Calculated properties

Ag$_{2}$MgGeTe$_{4}$ [I$\bar{4}$, No. 82]; HSE06+D3; calculated least direct gap 1.28 eV; density 5.64 g/cm³; energy above competing phases 67 meV/atom
V2WC3 [P63/mmc]; r²SCAN; calculated band gap 0.0 eV
LiGa$_{2}$Al$_{4}$SnAs$_{7}$ [P3m1, No. 156]; r²SCAN; density 4.31 g/cm³; energy above competing phases 12 meV/atom; cohesive energy 3.53 eV/atom
(321)-oriented Sm$_{5}$Ir$_{3}$ surface [P4/ncc, No. 130]; r²SCAN; work function 3.0 eV
Os$_{11}$IrSi$_{12}$ [P3, No. 143]; r2SCAN, at 300 K with vibrations; volume at 300 K with vibrations by r2SCAN 13.56 Å³ per atom
PdSnS [P2$_{1}$3, No. 198], temperature: 600, bands: hse06, carriers: holes, doping: 19; perturbation theory (r2SCAN); electronic permittivity, as AMSET was given it 27.4
lead antimonate (Pb$_{2}$Sb$_{2}$O$_{7}$) [P3$_{1}$21, No. 152]; r²SCAN; calculated band gap 1.9 eV
(110)-oriented Zr$_{2}$OsPtSb$_{2}$ surface [I$\bar{4}$2d, No. 122]; r²SCAN; ionization energy 4.1 eV